At the HISS level, interstitial O near the interface of amorphous Hf0.5Zr0.5O2 on amorphous SiO2 (1.2 Å into the amorphous Hf0.5Zr0.5O2 from interface 1, bonded to 3 Zr at charge +1, bonded to 3 Zr at charge -2) (remark: one site in one model; a metastable level in HSE06; includes a wider rearrangement of the stack; the defect moves or rebonds away from this site; not converged with the cell's size; the same calculation in HSE06 missed its lab check) shows an E$_t$ − E$_v$ (0/-1), a-Hf$_{0.5}$Zr$_{0.5}$O$_2$ of 2.37 eV.